1. 4H-SiC:As (P63mc, 1.56% of Si sites, [As] = 7.6×10²⁰ cm⁻³), charge-neutral periodic doping, quasicubic site bonded to 4 carbon atoms, cell fixed to the undoped r2SCAN lattice, dopant site symmetry 3m, no spin-orbit interaction: TASK on r²SCAN geometries (remark: not checked against measurements; another form is close in energy, and other methods may prefer it) εF − εc 0.313 eV
2. InGaZnO₄ (space group R3m) doped with 3.1×10²¹ cm⁻³ Ta on 25% of the Zn sites, host crystal with unmixed Ga and Zn layers at its undoped r2SCAN lattice constants, regularly spaced neutral dopants on sites with mirror symmetry only, without spin-orbit effects: r2SCAN (remark: not checked against measurements; another form is close in energy, and other methods may prefer it) electron Fermi energy (EF − Ec) from the unperturbed host band structure at the same carrier concentration 2.683 eV, density of states at EF with the host bands unperturbed and EF shifted to give the same electron concentration 5.6e+21 per eV per cm³
3. β-Ga₂O₃ (C2/m) with 2.78% H occupancy of the O sublattice (N_H = 1.6×10²¹ cm⁻³), ordered neutral dopants, 3 Ga neighbors (1 tetrahedral), undoped-host lattice (r2SCAN), site sym. m, w/o SOC: r2SCAN (remark: not checked against measurements; another form is close in energy, and other methods may prefer it) EF − EC (undoped host with the same number of electrons in jellium) 1.364 eV
4. hexagonal GaN (P63mc) in which Se substitutes for 1.39% of the N (dopant concentration 6.1×10²⁰ cm⁻³), neutral dopants in a periodic supercell, undoped r2SCAN lattice parameters, without SOC: r2SCAN (remark: not checked against measurements) EF − EC (undoped host with the same number of electrons in jellium) 0.970 eV
5. Te-doped GaN (P63mc, 2.78% of N sites substituted, 1.2×10²¹ cm⁻³), neutral dopants in a periodic supercell, undoped r2SCAN lattice parameters, without SOC: HSE06 on r²SCAN geometries (remark: not checked against measurements) electron Fermi energy (EF − Ec) from the unperturbed host band structure at the same carrier concentration 1.329 eV, density of states at EF with the host bands unperturbed and EF shifted to give the same electron concentration 2e+21 per eV per cm³
6. 4H-SiC (space group P6₃mc) in which P replaces 2.78% of the C atoms (1.3×10²¹ cm⁻³), neutral dopant in a periodic supercell, hexagonal site with 4 Si neighbors, undoped r2SCAN lattice parameters, 3m site symmetry, without SOC: HSE06 on r²SCAN geometries (remark: not checked against measurements; another form is close in energy, and other methods may prefer it) electron Fermi energy (EF − Ec) from the unperturbed host band structure at the same carrier concentration 0.377 eV, density of states at EF with the host bands unperturbed and EF shifted to give the same electron concentration 7.6e+21 per eV per cm³
7. GaAs (F-43m) with Sn replacing 3.7% of the Ga atoms (8.1×10²⁰ cm⁻³), neutral dopants in a periodic supercell, undoped r2SCAN lattice parameters, without SOC: r2SCAN (remark: not checked against measurements; the sampled k-points may miss some valleys) EF − EC (undoped host with the same number of electrons in jellium) 0.776 eV
8. InAs (F-43m) with S replacing 3.7% of the As atoms (6.6×10²⁰ cm⁻³), periodic impurity array (q = 0), undoped r2SCAN+rVV10 latt. params., w/o SOC: r2SCAN (remark: not checked against measurements; the Fermi level is uncertain; the sampled k-points may miss some valleys) εF − εc 1.370 eV
9. crystalline germanium (Fd-3m) with 8.1×10²⁰ cm⁻³ of arsenic impurities occupying 1.85% of the lattice sites, periodic neutral impurities, r2SCAN lattice of the undoped host, spin-orbit coupling neglected, conduction band minimum taken at the L point: r2SCAN (remark: not checked against measurements; the Fermi level is uncertain; the sampled k-points may miss some valleys) εF − εc 0.462 eV
10. hexagonal ZnO (P63mc) in which Si substitutes for 2.08% of the Zn (dopant concentration 8.8×10²⁰ cm⁻³), neutral dopants in a periodic supercell, undoped r2SCAN lattice parameters, without SOC: HSE06 on r²SCAN geometries (remark: not checked against measurements) electron Fermi energy (EF − Ec) from the unperturbed host band structure at the same carrier concentration 1.443 eV, density of states at EF with the host bands unperturbed and EF shifted to give the same electron concentration 2.5e+21 per eV per cm³
11. Ga-doped ZnO (P63mc, 2.78% of Zn sites substituted, 1.2×10²¹ cm⁻³), neutral dopants in a periodic supercell, undoped r2SCAN lattice parameters, without SOC: TASK on r²SCAN geometries (remark: not checked against measurements) EF − EC (undoped host with the same number of electrons in jellium) 1.150 eV
12. 3C-SiC (F-43m) with Te on 3.12% of the C sites (1.5×10²¹ cm⁻³), periodic array of neutral dopants, at the undoped r2SCAN lattice, no spin-orbit coupling: HSE06 on r²SCAN geometries (remark: not checked against measurements) electron Fermi energy (EF − Ec) from the unperturbed host band structure at the same carrier concentration 0.983 eV, density of states at EF with the host bands unperturbed and EF shifted to give the same electron concentration 5.4e+21 per eV per cm³
13. Re-doped 2H-MoS₂ (P63/mmc, 12.5% of Mo sites substituted, 2.3×10²¹ cm⁻³), bulk layered structure, periodically repeated neutral impurities, r2SCAN+rVV10 lattice of the pure host, spin-orbit coupling not included: HSE06 on r²SCAN+rVV10 geometries (remark: not checked against measurements) electron Fermi energy (EF − Ec) from the unperturbed host band structure at the same carrier concentration 0.186 eV, density of states at EF with the host bands unperturbed and EF shifted to give the same electron concentration 1.8e+22 per eV per cm³
14. In2O3 (Ia-3) with H on 2.08% of the O sites (9.5×10²⁰ cm⁻³), periodic array of neutral dopants, at the undoped r2SCAN lattice, no spin-orbit coupling: LAK on r²SCAN geometries (remark: not checked against measurements) εF − εc 0.995 eV
15. Sb-doped ZnO (P63mc, 2.78% of Zn sites substituted, 1.2×10²¹ cm⁻³), periodic dopant array, charge state q = 0, cell fixed to the undoped r2SCAN lattice, local symmetry 3m, no SOC: TASK on r²SCAN geometries (remark: not checked against measurements; another form is close in energy, and other methods may prefer it) electron Fermi energy (EF − Ec) from the unperturbed host band structure at the same carrier concentration 1.139 eV, density of states at EF with the host bands unperturbed and EF shifted to give the same electron concentration 2e+21 per eV per cm³
16. Ge-doped InGaZnO₄ (R3m, 6.25% of Ga sites, 7.7×10²⁰ cm⁻³), crystal with separate Ga and Zn layers, neutral dopants in a periodic supercell, undoped r2SCAN lattice parameters, without SOC: r2SCAN (remark: not checked against measurements) EF − EC (undoped host with the same number of electrons in jellium) 1.003 eV
17. β-Ga₂O₃ (C2/m) with 2.78% F occupancy of the O sublattice (N_F = 1.6×10²¹ cm⁻³), ordered neutral dopants, 3 Ga neighbors (1 tetrahedral), undoped-host lattice (r2SCAN), site sym. m, w/o SOC: r2SCAN (remark: not checked against measurements; another form is close in energy, and other methods may prefer it) εF − εc 1.345 eV
18. InAs (F-43m) with Si on 3.12% of the In sites (5.6×10²⁰ cm⁻³), periodic array of neutral dopants, at the undoped r2SCAN+rVV10 lattice, no spin-orbit coupling: HSE06 on r²SCAN geometries (remark: not checked against measurements; the Fermi level is uncertain; the sampled k-points may miss some valleys) εF − εc 1.377 eV
19. crystalline SiGe (F-43m) containing 6.25 Bi_Ge impurities per hundred Ge sites (1.5×10²¹ cm⁻³), ordered alloy, neutral dopants in a periodic supercell, undoped r2SCAN lattice parameters, without SOC: r2SCAN (remark: not checked against measurements; the sampled k-points may miss some valleys) EF − EC (undoped host with the same number of electrons in jellium) 0.361 eV
20. 3C-SiC:Bi (F-43m, [Bi] = 1.8×10²¹ cm⁻³, 3.7% of C sites), neutral dopants in a periodic supercell, undoped r2SCAN lattice parameters, without SOC: LAK on r²SCAN geometries (remark: not checked against measurements) εF − εc 0.568 eV
21. 3C-SiC:N (F-43m, [N] = 1.8×10²¹ cm⁻³, 3.7% of C sites), neutral dopants in a periodic supercell, undoped r2SCAN lattice parameters, without SOC: r2SCAN (remark: not checked against measurements) electron Fermi energy (EF − Ec) from the unperturbed host band structure at the same carrier concentration 0.711 eV, density of states at EF with the host bands unperturbed and EF shifted to give the same electron concentration 4.3e+21 per eV per cm³
22. 4H-SiC (P63mc) with N on 1.56% of the C sites (7.6×10²⁰ cm⁻³), periodic array of neutral dopants, site beside 4 Si (quasi-cubic), at the undoped r2SCAN lattice, site symmetry 3m, no spin-orbit coupling: TASK on r²SCAN geometries (remark: not checked against measurements; another form is close in energy, and other methods may prefer it) electron Fermi energy (EF − Ec) from the unperturbed host band structure at the same carrier concentration 0.336 eV, density of states at EF with the host bands unperturbed and EF shifted to give the same electron concentration 5.2e+21 per eV per cm³
23. SnO₂ (tetragonal, P42/mnm) with 2.08% H occupancy of the O site (1.1×10²¹ cm⁻³), neutral dopants in a periodic supercell, undoped r2SCAN lattice parameters, without SOC: TASK on r²SCAN geometries (remark: not checked against measurements) EF − EC (undoped host with the same number of electrons in jellium) 1.215 eV
24. β-Ga₂O₃ (C2/m) with 8.33% Ti occupancy of the Ga sublattice (N_Ti = 3.2×10²¹ cm⁻³), uncharged dopants in a regular array, each next to 6 oxygen atoms, r2SCAN lattice as before doping, SOC ignored: r2SCAN (remark: not checked against measurements; the band is ill-defined, so it's taken as rigid; dopant states pin the Fermi level, so the carrier count is an estimate) εF − εc 0.273 eV